Simulation summary

We ran GGA-PBEsol on BaLaTi₂O₆ [P4/mmm] (at a pressure of 20 GPa) and found that its density of electronic states g(E) within roughly 0.2 eV on either side of the Fermi level is 0.229 states/eV per atom. We ran HSE on Hf5C4O [R-3m] and found that its density of electronic states g(E) within roughly 0.2 eV on either side of the Fermi level is 0.233 states/eV per atom.